We ran DFT-PBEsol on KAuS (Cmcm, No. 63) and found that its conduction-band effective mass is 0.45 m_e.
When MgCdZn2O4 (Amm2, No. 38) (under biaxial strain of +1.2% in the (001) plane) is calculated with MS2, the conduction-band effective mass is 0.18 m_e.
We ran DFT-PBEsol on BST 50/50 (P4/mmm, No. 123) and found that its conduction-band effective mass is 0.56 m_e.
When Sc2Ga2AlN5 (R-3m, No. 166) is calculated with DFT-PBEsol, the conduction-band effective mass is 0.39 m_e.
We ran DFT (LDA) on Mg3GeO4 (Cm, No. 8) and found that its conduction-band effective mass is 0.40 m_e.
When HfZrGe2O8 (P2) (+2.25% shear strain between [010] and [001]) is calculated with DFT-r2SCAN, the conduction-band effective mass is 0.50 m_e.
When Sr2HfTiO6 (Amm2, No. 38) (under biaxial strain of +0.75% in the (001) plane) is calculated with DFT-PBE, the conduction-band effective mass is 1.99 m_e.
When Zr2As3PS12 (Pm, No. 6) is calculated with r²SCAN+rVV10, the conduction-band effective mass is 0.87 m_e.